Computed values

Crystal, Space group, Theory, Mean Bader charge (Ti) [e], Mean Bader charge (F) [e]
TiF3, C2/c, r2SCAN+U, 2.25, -0.75